Computed values

Within vdW-DF, Ta substituting for Cr in CrSi2 [I4/mmm] (1 in 9) (remark: doubtful: it includes the strain energy of another functional's geometry) is found to have an energy of substitution of 0.4 eV.

Within PBE, a monoclinic GeSiO<sub>4</sub>(001) slab [P2<sub>1</sub>/c, monoclinic] (9.4 Å thick film) is found to have an average nearest-neighbor distance of 1.735 Å, a height difference between the highest and lowest nuclei in the film of 8.870 Å and a closest atom–atom distance of 1.638 Å.

Within r2SCAN+rVV10, a neutral S vacancy in Mo2STe3 [P3m1] (24-atom cell) is found to have a theoretical ε(lowest unoccupied) − ε(highest occupied) of 0.000 eV.

When SnNi3 (P63/mmc) is measured, the formation enthalpy is -99.6 kJ/mol (LT, 298 K, nominal composition Ni0.74Sn0.26, tin solution calorimetry). Within PBEsol, hexagonal SnNi<sub>3</sub> is found to have a ΔE<sub>f</sub> of -0.2 eV atom⁻¹.